HSE06 gives Pb3ZnS2Se2 (space group R3m) (on the lattice of Pb3CdS2Se2) a computed band gap of 0.92 eV.
r²SCAN gives rock-salt ZnO (+0.75% uniaxial strain along [001]) an energy relative to the unstrained cell of 0.234 meV/atom and a uniaxial stress, positive in tension of 0.982 GPa.
r²SCAN predicts that NiLi3 (space group P4/mmm, tetragonal) has a resistivity times mean free path, ρλ (in the basal plane) of 7.535 10⁻¹⁶ Ω m² and a resistivity times mean free path, ρλ (along c) of 18.38 10⁻¹⁶ Ω m².
SevenNet-0 (machine-learned potential) gives Hg4SSe3 (space group Pmmm, orthorhombic) a volume of 24.1 Å³/atom.
PET-MAD-S 1.6+D3(BJ) (machine-learned potential) gives Ca4I5Cl3 (space group Cm, monoclinic) a shear modulus (Hill average) of 7.95 GPa, a Young's modulus (Hill average) of 20.02 GPa, a highest zone-centre vibration of the computed cell of 253.4 cm⁻¹, an energy of mixing from CaI2 and CaCl2 in the R-3m structure of 11.73 meV/atom and a Poisson's ratio (Hill average) of 0.259.
r²SCAN predicts that fluorite-type PtIn2 (+1.2% biaxial strain in the (111) plane) (remark: without LO-TO splitting) has a highest zone-center phonon of 138 cm-1.
LDA gives L10 FePt (space group P4/mmm, tetragonal) a lowest optical phonon at the zone centre (negative if imaginary) of 173.8 cm⁻¹.
GGA-PBEsol predicts that In4SiGe3O14 (space group R-3m, rhombohedral) has a formation energy of -1.85 eV/atom.
HSE06 predicts that ThSeF2 (space group Pmmn) has a density of 8.388 g/cm³, a mean distance to the nearest neighbour of 2.585 Å, a lattice constant a of 4.142 Å, a lattice constant b of 5.442 Å, a lattice constant c of 6.131 Å and a mean distance from the Se site to its 16 nearest neighbours of 3.271 Å.
HSEsol gives Ir5Ni (space group P4/mmm, tetragonal) a computed band gap of 0.00 eV.
GGA-PBEsol predicts that Mn2B (space group I4/mcm, tetragonal) (+2% biaxial strain in the (100) plane) has a density of states within about 0.2 eV of the Fermi level of 0.880 states/eV per atom, an energy relative to the unstrained cell of 12.28 meV/atom and a mean in-plane stress, positive in tension of 11.22 GPa.
optPBE-vdW gives CaGa6 (space group P4/mmm, tetragonal) (on the lattice of SrGa6) a density of states within about 0.2 eV of the Fermi level of 0.348 states/eV per atom.
HSE06 predicts that Ag2CdSiS2Se2 (space group Fmm2, orthorhombic) has a formation energy of -0.51 eV/atom.
GGA-PBEsol gives Ir4N (space group Pm-3m, cubic) a bulk modulus of 338 GPa.
WC predicts that TaPd2Zn (space group P4/mmm, tetragonal) (remark: doubtful) has a mean Fermi velocity of 5.492 10⁵ m/s.
HSEsol gives Ag2NaAsSe4 (space group I-4, tetragonal) (remark: doubtful) a hole mass (harmonic mean over directions) of 1.185 m_e.
PET-MAD-S 1.6 (machine-learned potential) gives NbNiPt (space group C2/c, monoclinic) (+3% biaxial strain in the (001) plane) (remark: without LO-TO splitting) a highest zone-center phonon of 278 cm-1.
DSH gives ZnSnN2 (space group R-3m) a computed smallest direct gap of 1.948 eV.
r²SCAN gives SrCa5As3At3 (space group Cm, monoclinic) (at 6 GPa) a volume of 28.8 Å³/atom.
GGA-PBEsol predicts that V2AlC MAX phase (-1.5% biaxial strain in the (11-20) plane) has a lowest optical phonon at the zone centre (negative if imaginary) of 115.5 cm⁻¹.
LAK predicts that PbP2Te4 (space group R-3m) has a computed band gap of 0.63 eV.
PBEsol+DMFT predicts that Mn2CSb (space group P6_3/mmc, hexagonal) has a largest lasting moment of a d shell in the paramagnet of 1.832 μB, a largest instantaneous moment of a d shell of 2.605 μB and a mass enhancement of the quasiparticles of 3.631.
GGA-PBEsol predicts that MgScIrPt (space group F-43m, cubic) has a volume of 15.8 Å³/atom.
GGA-PBEsol gives NbW4Mo (space group P3m1, trigonal) a lowest optical phonon at the zone centre (negative if imaginary) of 153.3 cm⁻¹, a resistivity from phonons at 300 K (in the basal plane) of 4.184 μΩ cm, a resistivity from phonons at 300 K (along c) of 4.268 μΩ cm, an electron-phonon coupling constant λ of 0.231 and an electrons' mean free path at 300 K of 21.08 nm.